First-principles data

compound, space group, theory, computed electronic band gap [eV]
Rh-Pd-Pt compound Rh2PdPt, #160, r2SCAN meta-GGA, 0.0